| Crystal | Space group | Case | Functional | Result |
|---|---|---|---|---|
| ZrNbSb | I4/mmm | - | mBEEF | mean density of states in a window of roughly ±0.2 eV centred on EF 0.557 states/eV per atom |
| YNi6Ge6 | P6/mmm | (10-11) face, thickness t = 7.7 Å | r2SCAN+rVV10 | mean density of states in a window of roughly ±0.2 eV centred on EF 0.616 states/eV per atom |
| IrCoGe4 | P4/mmm | (101) face, thickness t = 13.3 Å | DFT (PBEsol) | mean density of states in a window of roughly ±0.2 eV centred on EF 0.479 states/eV per atom |
| Pd2NiSn4 | R-3m | (10-11) face, thickness t = 14.4 Å | DFT-LDA | mean density of states in a window of roughly ±0.2 eV centred on EF 0.470 states/eV per atom |
| PdAu2Cu2Zn2 | C2/m | (001) face, thickness t = 18.8 Å | DFT (PBEsol) | mean density of states in a window of roughly ±0.2 eV centred on EF 0.288 states/eV per atom |
| MgSc2Ir | Fm-3m | (110) surface, 11.7 Å film | PBEsol+SOC | mean density of states in a window of roughly ±0.2 eV centred on EF 0.954 states/eV per atom |
| Mg4PdAl | I422 | (100) face, thickness t = 13.4 Å | DFT (PBEsol) | mean density of states in a window of roughly ±0.2 eV centred on EF 0.444 states/eV per atom |
| ruthenia | P4_2/mnm | - | DFT (PBEsol) | mean density of states in a window of roughly ±0.2 eV centred on EF 0.588 states/eV per atom |
| La3Pt3P2 | - | (001) film, about 8 Å thick (on the ordered crystal's own axes), with Au for the outermost Pt | rMS-RPBEl | mean density of states in a window of roughly ±0.2 eV centred on EF 0.538 states/eV per atom |
| SrZnRhSn2 | P4/nmm | (100) face, thickness t = 9.1 Å | OFR2 | mean density of states in a window of roughly ±0.2 eV centred on EF 0.548 states/eV per atom |
| PdAu4Ag3 | I4/mmm | (100) surface, 4.0 Å film | DFT (PBEsol) | mean density of states in a window of roughly ±0.2 eV centred on EF 0.241 states/eV per atom |
| HfZrBiSb | - | (11-20) film, about 10 Å thick, with As for the outermost Bi | r2SCAN meta-GGA | mean density of states in a window of roughly ±0.2 eV centred on EF 0.667 states/eV per atom |
| Ta5Pd | P4/mmm | (101) face, thickness t = 12.4 Å | r2SCAN+rVV10 | mean density of states in a window of roughly ±0.2 eV centred on EF 0.846 states/eV per atom |
| CoNiCu | P4mm | (110) surface, 5.2 Å film | r2SCAN meta-GGA | mean density of states in a window of roughly ±0.2 eV centred on EF 0.889 states/eV per atom; spin polarization ratio near the Fermi energy -75.41 %; maximum local spin moment 2.095 μB |
| Ca6Pt5Au | Immm | (001) face, thickness t = 22.0 Å | r2SCAN+SOC | mean density of states in a window of roughly ±0.2 eV centred on EF 0.201 states/eV per atom |
| Mg2Ga2Al3 | C2/m | - | DFT (PBEsol) | mean density of states in a window of roughly ±0.2 eV centred on EF 0.296 states/eV per atom; G_VRH 37.53 GPa; Hill-averaged Young's modulus 93.98 GPa; Poisson's ratio (Hill) 0.252; longitudinal wave velocity of the polycrystalline aggregate 5.677 km/s; transverse sound velocity vt of the polycrystalline aggregate 3.268 km/s |